First-principles data

Formula; Functional; Remark; Result
amorphous Ag–Ge–Se–S (5 at.% Ag, 17 at.% Ge, 50 at.% Se and 28 at.% S); r2SCAN+rVV10; a learned potential made the glass; "harmonic phonon specific heat at 100 K 0.240 J/g·K; harmonic phonon specific heat at 150 K 0.292 J/g·K; harmonic phonon specific heat at 200 K 0.322 J/g·K; harmonic phonon specific heat at 250 K 0.339 J/g·K; harmonic phonon specific heat at 300 K 0.349 J/g·K; harmonic phonon specific heat at 400 K 0.360 J/g·K"
amorphous TaAlZrOx (Ta:Al:Zr = 89:6:5); r2SCAN+rVV10; a learned potential made the glass; "harmonic phonon specific heat at 500 K 0.363 J/g·K; harmonic phonon specific heat at 600 K 0.377 J/g·K"
amorphous In72Zn17Al11 oxide; r2SCAN+rVV10; a learned potential made the glass; "harmonic phonon specific heat at 100 K 0.177 J/g·K; harmonic phonon specific heat at 150 K 0.257 J/g·K; harmonic phonon specific heat at 200 K 0.318 J/g·K; harmonic phonon specific heat at 250 K 0.363 J/g·K; harmonic phonon specific heat at 300 K 0.395 J/g·K; harmonic phonon specific heat at 400 K 0.435 J/g·K"
amorphous InSnSiOx (In:Sn:Si = 47:31:22); r2SCAN+rVV10; a learned potential made the glass; "harmonic phonon specific heat at 500 K 0.481 J/g·K; harmonic phonon specific heat at 600 K 0.499 J/g·K"